First-principles data

| Formula | Symmetry | System | Method | Remark | Result |
|---|---|---|---|---|---|
| stannite Cu2HgSnTe4 | - | ruthenium-on-copper substitution, 1 in 8 | HSE | - | calculated gap between the highest occupied and lowest unoccupied levels 0.000 eV |
| tantalum niobium germanide (Ta4NbGe3) | No. 140 | (001) surface plane, 11.4 Å film | GGA-PBEsol | - | γ_surf 2.1 J m-2 |
| intermetallic Sc6RuCo | No. 139 | neutral cobalt vacancy defect, 32-atom cell | HSE | - | density of states within about 0.4 eV of the Fermi energy 0.579 states/eV per atom; electron spin polarization in an energy window around EF 44.21 %; largest local spin magnetic moment μ_spin 1.586 Bohr magnetons |
| Na3SbCo2O6 | No. 12 | - | GGA-PBEsol | - | V/N 11 Å3/atom |
| AsS2 | No. 5 | sheet, 1 layer | optB88-vdW | - | IP 5.9 eV |
| Cs8Al8AsTe15 | No. 1 | - | r²SCAN | - | largest local spin magnetic moment μ_spin 0.403 Bohr magnetons |
| Al2Ti2GeO9 | No. 12 | - | MACE-MPA-0 (machine-learned potential) | - | enthalpy of formation -2.7 eV/atom |
| scandium hafnium boride (ScHf2B6) | No. 162 | neutral boron vacancy defect, 27-atom cell, from the pure elements | r²SCAN | - | defect formation energy 4.1 eV |
| niobium vanadium tungsten carbide (Nb2VWC3) | No. 160 | neutral carbon vacancy defect (site 3 of 3), 28-atom cell | r²SCAN+SOC | - | density of states within about 0.4 eV of the Fermi energy 0.565 states/eV per atom |
| Bi2InSbTe6 | - | (010) film, about 10 Å thick (on the ordered crystal's own axes), with V for the outermost Sb | GGA-PBEsol | - | calculated band gap 0.0 eV |
| Sr2FeNbO6 | P21/c | neutral O vacancy (site 3 of 3), 40-atom cell | r²SCAN+rVV10 | not the ground state | total spin moment ms of the cell 18 Bohr magnetons; largest local spin magnetic moment μ_spin 3.954 Bohr magnetons |
| RbKTlFeO4 | I-4 | - | PBEsol+U | not the ground state | net magnetic moment μ 0.6 Bohr magnetons per atom |
| intermetallic Ba2SrAu | No. 123 | neutral gold interstitial, 32-atom cell, from the pure elements | r²SCAN | - | defect formation energy -1.7 eV |
| tantalum germanide (TaGe) | No. 198 | silicon-on-germanium substitution, 1 in 16 | r²SCAN | - | substitution energy E_sub -0.3 eV |
| ordered AlP0.6Sb0.4(100) slab | No. 44 | 8.1 Å film | GGA-PBEsol | - | IP 5.4 eV |
| AgHgSI | No. 51 | selenium-on-iodine substitution (6-fold site), 1 in 8 | sX-LDA | - | calculated largest energy gap near the Fermi level 1.205 eV; calculated gap between the highest occupied and lowest unoccupied levels 0.425 eV; total spin moment ms of the cell 1 Bohr magnetons; largest local spin magnetic moment μ_spin 0.454 Bohr magnetons |
| SnPtS3Se | No. 12 | aluminum-on-platinum substitution, 1 in 8 | PET-MAD-S 1.6 (machine-learned potential) | - | substitution energy E_sub -1.3 eV |
| ordered AlAs0.5Sb0.5 | No. 166 | tin-on-antimony substitution, 1 in 13 | MS1 | doubtful: it includes the strain energy of another functional's geometry | substitution energy E_sub 0.2 eV |
| BaTiH4 | R-3m | neutral H vacancy (9-fold site), 42-atom cell, from the pure elements | GGA-PBEsol | - | defect formation energy 0.5 eV |
| intermetallic Pt8Cu3AgGa4 | No. 71 | - | GGA-PBEsol | - | V/N 14 Å3/atom |
| yttrium germanide (Y5Ge3) | No. 193 | lanthanum-on-yttrium substitution (8-fold site), 1 in 20 | r²SCAN | - | lattice constant a 8.524 angstrom; lattice parameter c 6.478 angstrom; average distance from the impurity site to the 8 nearest atoms 3.182 angstrom; atomic volume change ΔΩ/Ω0 1.204 % |
| intermetallic Sc4Ir2Pt(10-11) slab | No. 166 | 11.5 Å film | r²SCAN | - | mean nearest-neighbour distance 2.663 angstrom; slab thickness between the outermost nuclei 10.54 angstrom; smallest interatomic separation 2.559 angstrom |
| intermetallic YPt2In(100) slab | No. 11 | 10.5 Å film | HSE | doubtful: it includes the strain energy of another functional's geometry | γ_surf 0.9 J m-2 |
| intermetallic MnPd9Ni2 | No. 123 | neutral manganese-on-palladium antisite defect (site 1 of 4), 48-atom cell, from the pure elements | N12 | doubtful: it includes the strain energy of another functional's geometry | defect formation energy 0.2 eV |